TaN (space group Fm$\bar{3}$m) | r²SCAN (remark: not checked against measurements) | bulk ballistic conductance per unit area along [1$\bar{1}$0] at 300 K 1.65 ×10¹⁵ S/m²